Calculated properties

At the revTPSS level, a neutral arsenic antisite on the phosphorus site (AsP) in AsBInP (space group P3m1, No. 156) (pure-element reservoirs, 36-atom supercell) (remark: doubtful: it includes the strain energy of another functional's geometry) shows a formation energy of 0.50 eV. At the MACE-MPA-0 (machine-learned potential) level, Ga substituting for Al (next to 4 Cu and 4 Ir) in IrCoCuAl₃ (space group P4mm, #99) (substituted fraction x = 1/12) shows a substitution energy of 0.83 eV. At the MACE-MPA-0 (machine-learned potential) level, a neutral tungsten vacancy defect (VW) in MoSi$_{4}$W (space group Cmmm, No. 65) (pure-element reservoirs, 36-atom supercell) shows a formation energy of 2.95 eV. At the rev-vdW-DF2 level, HfO$_{8}$Zr$_{3}$ (space group P-4m2, No. 115) shows a calculated widest gap near the Fermi level of 4.136 eV and a calculated gap between filled and empty levels of 4.136 eV. At the GGA-PBEsol level, a substitutional nitrogen impurity at the carbon site (NC) in CLi (space group Immm, No. 71) (1 of 16 replaced) shows a substitution energy of -0.81 eV. According to rVV10, α-cristobalite O$_{2}$Si (space group P4$_{1}$2$_{1}$2, No. 92) has a calculated widest gap near the Fermi level of 5.057 eV and a calculated gap between filled and empty levels of 5.057 eV. Experimentally, O2Si (quartz, P3121) has a band gap of 9.0 eV (approximate). According to RPBE, a substitutional boron impurity at the carbon site (BC) in CSi$_{7}$ (space group P-4m2, No. 115) (1 of 4 replaced) has a density of states within about 0.4 eV of the Fermi level of 0.124 states/eV per atom. According to AM05, a (0001) slab of MoW$_{4}$ (space group R-3m, No. 166) (9.1 Å thick) has a density of states within about 0.2 eV of the Fermi level of 0.703 states/eV per atom. At the MACE-MPA-0 (machine-learned potential) level, a (100) slab of Ge$_{2}$NiPt (space group Pmn2$_{1}$, No. 31) (3.6 Å thick) shows a surface energy of 0.92 J/m2. According to LDA, AsBi$_{2}$SbSeTe$_{5}$ (space group Pm, No. 6) (remark: doubtful: it includes the strain energy of another functional's geometry) has an energy of mixing from Bi2Sb2SeTe5 and Bi2As2SeTe5 in the P2/m structure of -1.093 meV/atom. At the PET-MAD-S 1.6 (machine-learned potential) level, HfN$_{5}$Ti$_{3}$Zr (space group Imm2, No. 44) shows a bulk modulus of 235 GPa. At the r2SCAN+SOC level, a (010) slab of NbP$_{2}$Ta (space group Imm2, No. 44) (8.4 Å thick) (remark: doubtful: it includes the strain energy of another functional's geometry) shows a surface energy of 2.90 J/m2.